Simulation summary

a free-standing (101) film of 8 cation layers cut from polar orthorhombic (Pca21) ZrO2, polar axis c, with 3 × (O replaced by NH) on each face per 37 Å² cell / PBEsol on r2SCAN+rVV10 geometries (remark: not checked against measurements; includes the effect of the field from its faces' net charge; it may have no barrier to the lower form; only metastable) / area-normalized excess energy ΔE/2A (average of both faces, relative to the crystal and free NH3 and H2O at 0 K) 2.928 J/m^2 / E_rel w.r.t. bulk monoclinic P21/c, NH3(g) and H2O(g) at 0 K 899.4 meV per cation
unsupported (011) nanosheet comprising 8 cationic layers of orthorhombic Pca21-Hf0.5Zr0.5O2, polar c axis, alternating Hf/Zr planes, 2 × (F⁻ added to the positive face, O → F on the negative face) per 37 Å² surface cell / PBEsol on r2SCAN+rVV10 geometries (remark: not checked against measurements; includes the effect of the field from its faces' net charge; it may have no barrier to the lower form; only metastable) / area-normalized excess energy ΔE/2A (average of both faces, relative to the crystal and free HF and H2O at 0 K) 0.665 J/m^2 / E_rel w.r.t. bulk monoclinic P21/c, HF(g) and H2O(g) at 0 K 249.6 meV per cation
slab model of the tetragonal HfO2 (110) surface (P42/nmc, free-standing, 2 cation layers), planes indexed in a 3.6 Å × 3.6 Å × 5.2 Å cell, no surface passivation, after in-plane cell relaxation, using pre-relaxation areas / PBEsol on r2SCAN+rVV10 geometries (remark: not checked against measurements; the film left that phase as it relaxed, and what it became depends on the search) / surface excess energy per unit area relative to the parent crystal, averaged over both sides 0.695 J/m^2 / total energy relative to the bulk m-phase (P21/c) 699.1 meV per cation / abs. face-to-face vacuum-level offset 0.00 eV